## gas-phase reaction MnCp(CO)2(thf) → MnCp(CO)(thf) + CO, thf: tetrahydrofuran
PBE0-D3(BJ) results
remark: this method missed its lab check; a ground state's spin is unsure
bond dissociation enthalpy, ΔH_298: 133.9 kJ/mol
ΔS(298 K, 1 bar) for the reaction: 217 J/(mol K)